Calculated properties

## La3SiBi2 (P-3m1, trigonal)
a learned potential, which relaxed it where DFT didn't results
equilibrium volume predicted by a machine-learned interatomic potential: 33.24 Å^3/atom
E_form (relaxed and evaluated with an ML potential): -0.948 eV per atom
E_hull (ML potential only, no DFT relaxation): 128 meV per atom

## AlCuMnAs2 (P-4m2, tetragonal)
a learned potential, which relaxed it where DFT didn't results
equilibrium volume predicted by a machine-learned interatomic potential: 19.30 Å^3/atom
E_form (relaxed and evaluated with an ML potential): -0.242 eV per atom
E_hull (ML potential only, no DFT relaxation): 156 meV per atom

## Cs3LaTe6 (R-3c)
a learned potential, which relaxed it where DFT didn't results
equilibrium volume predicted by a machine-learned interatomic potential: 45.66 Å^3/atom
E_form (relaxed and evaluated with an ML potential): -1.001 eV per atom
E_hull (ML potential only, no DFT relaxation): 148 meV per atom

## Tc2PbO6 (P4/mmm, tetragonal)
the learned potential PET-MAD, at its own relaxed structure and not DFT's results
equilibrium volume predicted by a machine-learned interatomic potential: 12.69 Å^3/atom
E_form (relaxed and evaluated with an ML potential): -1.495 eV per atom
E_hull (ML potential only, no DFT relaxation): 61 meV per atom

## Be2CrN2 (I4/mmm)
the learned potential PET-OMATPES, at its own relaxed structure and not DFT's results
equilibrium volume predicted by a machine-learned interatomic potential: 10.23 Å^3/atom
E_form (relaxed and evaluated with an ML potential): -0.610 eV per atom
E_hull (ML potential only, no DFT relaxation): 436 meV per atom

## Cr2Lu3F15 (R-3m, rhombohedral)
the learned potential PET-OMATPES, at its own relaxed structure and not DFT's results
equilibrium volume predicted by a machine-learned interatomic potential: 16.48 Å^3/atom
E_form (relaxed and evaluated with an ML potential): -3.928 eV per atom
E_hull (ML potential only, no DFT relaxation): 44 meV per atom

## K2CrP2 (Ibam)
a learned potential, which relaxed it where DFT didn't results
equilibrium volume predicted by a machine-learned interatomic potential: 25.97 Å^3/atom
E_form (relaxed and evaluated with an ML potential): -0.427 eV per atom
E_hull (ML potential only, no DFT relaxation): 9 meV per atom

## La5Sb3As (P63/mcm, hexagonal)
the learned potential PET-MAD, at its own relaxed structure and not DFT's results
equilibrium volume predicted by a machine-learned interatomic potential: 31.66 Å^3/atom
E_form (relaxed and evaluated with an ML potential): -1.389 eV per atom
E_hull (ML potential only, no DFT relaxation): 70 meV per atom

## VLi2O3Cl (P21/m, monoclinic)
a learned potential, which relaxed it where DFT didn't results
equilibrium volume predicted by a machine-learned interatomic potential: 13.18 Å^3/atom
E_form (relaxed and evaluated with an ML potential): -2.334 eV per atom
E_hull (ML potential only, no DFT relaxation): 21 meV per atom

## TiVP (P-62m)
the learned potential PET-OMATPES, at its own relaxed structure and not DFT's results
equilibrium volume predicted by a machine-learned interatomic potential: 13.52 Å^3/atom
E_form (relaxed and evaluated with an ML potential): -1.081 eV per atom
E_hull (ML potential only, no DFT relaxation): 76 meV per atom

## Co2Mg9Ba (P6/mmm, hexagonal)
a learned potential, which relaxed it where DFT didn't results
equilibrium volume predicted by a machine-learned interatomic potential: 23.38 Å^3/atom
E_form (relaxed and evaluated with an ML potential): 0.041 eV per atom
E_hull (ML potential only, no DFT relaxation): 100 meV per atom

## MoCs2S3 (P3m1, trigonal)
a learned potential, which relaxed it where DFT didn't results
equilibrium volume predicted by a machine-learned interatomic potential: 31.59 Å^3/atom
E_form (relaxed and evaluated with an ML potential): -1.028 eV per atom
E_hull (ML potential only, no DFT relaxation): 92 meV per atom

## IrBC3N3 (C2/m, monoclinic)
a learned potential, which relaxed it where DFT didn't results
equilibrium volume predicted by a machine-learned interatomic potential: 13.05 Å^3/atom
E_form (relaxed and evaluated with an ML potential): 0.199 eV per atom
E_hull (ML potential only, no DFT relaxation): 543 meV per atom

## CaB4O7 (Cm, monoclinic)
the learned potential PET-MAD, at its own relaxed structure and not DFT's results
equilibrium volume predicted by a machine-learned interatomic potential: 7.89 Å^3/atom
E_form (relaxed and evaluated with an ML potential): -2.693 eV per atom
E_hull (ML potential only, no DFT relaxation): 118 meV per atom

## Sn4AuCs5 (P-1, triclinic)
a learned potential, which relaxed it where DFT didn't results
equilibrium volume predicted by a machine-learned interatomic potential: 46.76 Å^3/atom
E_form (relaxed and evaluated with an ML potential): -0.310 eV per atom
E_hull (ML potential only, no DFT relaxation): 38 meV per atom

## Tl8K2Se5 (I422, tetragonal)
a learned potential, which relaxed it where DFT didn't results
equilibrium volume predicted by a machine-learned interatomic potential: 30.14 Å^3/atom
E_form (relaxed and evaluated with an ML potential): -0.530 eV per atom
E_hull (ML potential only, no DFT relaxation): 0.0 meV per atom

## MoMnN (I41md, tetragonal)
the learned potential PET-OMATPES, at its own relaxed structure and not DFT's results
equilibrium volume predicted by a machine-learned interatomic potential: 11.74 Å^3/atom
E_form (relaxed and evaluated with an ML potential): -0.351 eV per atom
E_hull (ML potential only, no DFT relaxation): 80 meV per atom

## TiTaGe (I4/mmm)
a learned potential, which relaxed it where DFT didn't results
equilibrium volume predicted by a machine-learned interatomic potential: 16.97 Å^3/atom
E_form (relaxed and evaluated with an ML potential): -0.469 eV per atom
E_hull (ML potential only, no DFT relaxation): 82 meV per atom

## Bi2Hg2Os7Hf9 (P4mm, tetragonal)
the learned potential PET-MAD, at its own relaxed structure and not DFT's results
equilibrium volume predicted by a machine-learned interatomic potential: 19.59 Å^3/atom
E_form (relaxed and evaluated with an ML potential): -0.532 eV per atom
E_hull (ML potential only, no DFT relaxation): 56 meV per atom

## EuBO3 (P212121, orthorhombic)
the learned potential PET-OMATPES, at its own relaxed structure and not DFT's results
equilibrium volume predicted by a machine-learned interatomic potential: 10.69 Å^3/atom
E_form (relaxed and evaluated with an ML potential): -2.969 eV per atom
E_hull (ML potential only, no DFT relaxation): 67 meV per atom

## Au3MgRb (P63/mmc, hexagonal)
the learned potential PET-MAD, at its own relaxed structure and not DFT's results
equilibrium volume predicted by a machine-learned interatomic potential: 24.80 Å^3/atom
E_form (relaxed and evaluated with an ML potential): -0.294 eV per atom
E_hull (ML potential only, no DFT relaxation): 145 meV per atom

## ordered LiSr0.5Ca0.5N (P-4m2, tetragonal)
a learned potential, which relaxed it where DFT didn't results
equilibrium volume predicted by a machine-learned interatomic potential: 16.57 Å^3/atom
E_form (relaxed and evaluated with an ML potential): -0.644 eV per atom
E_hull (ML potential only, no DFT relaxation): 5 meV per atom

## Ti2Ru2Rh4B (I4/mmm)
the learned potential PET-MAD, at its own relaxed structure and not DFT's results
equilibrium volume predicted by a machine-learned interatomic potential: 13.42 Å^3/atom
E_form (relaxed and evaluated with an ML potential): -0.589 eV per atom
E_hull (ML potential only, no DFT relaxation): 62 meV per atom

## Pd2CuNa6O6 (Cmmm, orthorhombic)
a learned potential, which relaxed it where DFT didn't results
equilibrium volume predicted by a machine-learned interatomic potential: 13.00 Å^3/atom
E_form (relaxed and evaluated with an ML potential): -1.222 eV per atom
E_hull (ML potential only, no DFT relaxation): 37 meV per atom

## HfLiGe (P-62m, hexagonal)
the learned potential PET-MAD, at its own relaxed structure and not DFT's results
equilibrium volume predicted by a machine-learned interatomic potential: 16.72 Å^3/atom
E_form (relaxed and evaluated with an ML potential): -0.490 eV per atom
E_hull (ML potential only, no DFT relaxation): 100 meV per atom

## Ni6GeSbTe (P3m1, trigonal)
a learned potential, which relaxed it where DFT didn't results
equilibrium volume predicted by a machine-learned interatomic potential: 14.82 Å^3/atom
E_form (relaxed and evaluated with an ML potential): -0.215 eV per atom
E_hull (ML potential only, no DFT relaxation): 88 meV per atom

## B2H2S3 (P1, triclinic)
a learned potential, which relaxed it where DFT didn't results
equilibrium volume predicted by a machine-learned interatomic potential: 17.34 Å^3/atom
E_form (relaxed and evaluated with an ML potential): -0.354 eV per atom
E_hull (ML potential only, no DFT relaxation): 74 meV per atom

## RhCuTeSe3 (P21, monoclinic)
the learned potential PET-MAD, at its own relaxed structure and not DFT's results
equilibrium volume predicted by a machine-learned interatomic potential: 20.21 Å^3/atom
E_form (relaxed and evaluated with an ML potential): -0.306 eV per atom
E_hull (ML potential only, no DFT relaxation): 37 meV per atom

## IrCsO3 (Cmcm, orthorhombic)
a learned potential, which relaxed it where DFT didn't results
equilibrium volume predicted by a machine-learned interatomic potential: 20.69 Å^3/atom
E_form (relaxed and evaluated with an ML potential): -0.909 eV per atom
E_hull (ML potential only, no DFT relaxation): 221 meV per atom

## Na3InCl6 (Cmcm)
the learned potential PET-MAD, at its own relaxed structure and not DFT's results
equilibrium volume predicted by a machine-learned interatomic potential: 26.67 Å^3/atom
E_form (relaxed and evaluated with an ML potential): -1.817 eV per atom
E_hull (ML potential only, no DFT relaxation): 16 meV per atom

## Sc3MnS4 (R3m, rhombohedral)
the learned potential PET-OMATPES, at its own relaxed structure and not DFT's results
equilibrium volume predicted by a machine-learned interatomic potential: 18.35 Å^3/atom
E_form (relaxed and evaluated with an ML potential): -1.824 eV per atom
E_hull (ML potential only, no DFT relaxation): 102 meV per atom

## Cr2S2Cl (Pnma, orthorhombic)
a learned potential, which relaxed it where DFT didn't results
equilibrium volume predicted by a machine-learned interatomic potential: 18.39 Å^3/atom
E_form (relaxed and evaluated with an ML potential): -0.967 eV per atom
E_hull (ML potential only, no DFT relaxation): 60 meV per atom